DFT results

O at the Σ5 (310)[001] symmetric tilt grain boundary in fcc Cu, one solute atom per 0.81 nm²
functional: RPBE
remark: the same calculation in r2SCAN missed its lab check
min E_seg vs. interstitial solute in bulk Cu (E_seg < 0: segregation favored): -0.88 eV